Simulation summary

Fe(CO)₄ + H₂ → FeH₂(CO)₄ (gas phase, oxidative addition) by PBE0-D3(BJ)//ωB97X-D3(BJ) (remark: the same calculation in ωB97M-V missed its lab check on transition metals' reaction enthalpies) -> enthalpy of reaction at 298 K -79.6 kJ mol⁻¹